DFT results

Task: estimate the r2SCAN result for SrPt2O6 (space group P-31m).
Answer: density 7.49 g/cm³, energy relative to competing phases 52 meV per atom, atomisation energy per atom 4.48 eV/atom and density of states at the Fermi energy 0.13 per eV per atom

Q: What does derived from the RPA on a second structure type (on r2SCAN's orbitals) give for LiMgAs (space group P4/nmm)?
A: The absolute RPA energy difference from the half-Heusler structure is 140 meV per atom.

Q: What does r2SCAN give for YScO3 (space group Pnma)?
A: The theoretical bandgap energy is 5.06 eV.
In experiments on YScO3 (amorphous), the band gap is 6.0 eV (film).

Task: estimate the r2SCAN result for Sr3AsP2 (space group P-62m).
Answer: average volume per atom 29.4 A^3/atom

Task: estimate the r2SCAN result for the (301) surface of Ce2Rh4Pt2B (space group I4/mmm).
Answer: E_vac − EF 3.87 eV

Task: estimate the r2SCAN+U result for the (100) face of Ni2TiO4 (space group Fd-3m).
Answer: surface energy per unit area 1.55 J/m^2

Q: What does r2SCAN give for the (12-32) surface of Li6PdZn2 (space group R-3m)?
A: The E_vac − EF is 3.20 eV.

Task: estimate the r2SCAN result for MnAl3 (space group I4/mmm).
Answer: max. atomic moment 2.91 μ_B, saturation magnetization 0.00 T, unsigned degree of spin polarisation at EF 0.00 % and FM stabilisation energy against the most favourable competing order -41 meV per magnetic atom